{"compound": "complex of NbF4 with GeH3F produced in the gas-phase abstraction reaction between NbF5 and GeH3", "system": "doublet", "method": "ωB97X-D3(BJ)", "Nb–F separation for the bond that undergoes scission in the reaction [Å]": 2.26, "Nb-F Mayer bond order (bond broken by the reaction)": 0.21, "distance between the Ge and F atoms that become bonded in the reaction [Å]": 1.81, "Mayer bond order (MBO) of the Ge–F bond created during the reaction": 0.68}